With PBEsol on rescaled r2SCAN geometries, we obtain for (111) cleavage through a layer of substitutional Sc on Ir sites in cubic iridium (Fm-3m) (3.91 Sc per nm² or 1 per 4 primitive cells of the plane, neutral cell, cut between atomic planes 2.22 Å apart) (remark: the same calculation in r2SCAN missed its lab check) a change in relaxed work of separation per Sc atom (bulk-to-surface segregation energy, negative if embrittling) of -0.35 eV and a change in relaxed work of separation ΔW_sep/W_sep,0 relative to the pure crystal of -4.1 %.
Calculations on (100) cleavage through a layer of substitutional Sc on Cu sites in cubic copper (Fm-3m) (3.92 Sc per nm² or 1 per 4 primitive cells of the plane, neutral cell, cut between atomic planes 1.79 Å apart) with r²SCAN (remark: this method missed its lab check) yield a change in relaxed work of separation per Sc atom (bulk-to-surface segregation energy, negative if embrittling) of -0.65 eV and a change in relaxed work of separation ΔW_sep/W_sep,0 relative to the pure crystal of -11.7 %.